{"compound": "O at an interstitial site in amorphous In-Ga oxide (In:Ga = 2:1 at. ratio)", "system": "at a site where it rests at charge 0 as a peroxide ion, with O bonded to Ga at 2.07 Å, In at 2.31 Å, In at 2.55 Å, and O bonded to In at 2.14 Å, In at 2.19 Å", "method": "HISS", "remark": "a learned potential made the glass; not checked against measurements, and a related check on crystals missed; a single hole may be bound too weakly; one site in one model", "(-/0) charge transition level below the CBM [eV]": 0.48, "(2-/-) charge transition level below the CBM [eV]": 1.77, "(-/0) charge transition level above the VBM [eV]": 2.92, "(2-/-) charge transition level above the VBM [eV]": 1.62}